Simulation summary

r²SCAN gives Ag1 Co2 In4 Ti4 (space group P2/m, no. 10) (-1.2% biaxial strain parallel to (001)) a lattice constant a of 7.150 Å, a lattice constant b of 3.044 Å, a lattice constant c of 8.769 Å, a density of 7.645 g/cm³, a mean distance to the nearest neighbour of 2.578 Å and a shortest distance from Ti to its first shell of neighbours of 2.406 Å.

GW (G0W0@HSE06) predicts that ordered CdTe0.5S0.25Se0.25 (space group Cm, no. 8) has a calculated smallest direct gap of 1.586 eV.

TM predicts that Au1 Bi1 Sr1 (space group I41md, no. 109) has a calculated band gap of 0.00 eV.

PET-OMat-S (machine-learned potential) gives Fe2 S2 Tl1 (space group I4/mmm, no. 139) a formation energy of -0.41 eV per atom.